Compound; Case; Functional; Longest Cl-Si bond length within the adsorbate [Å]
SiCl4 on Ni-terminated δ-Ni2Si(100) (b < a < c setting) with 15.3 Si nm⁻² preadsorbed; 1.05 nm² cell; rev-vdW-DF2; 2.04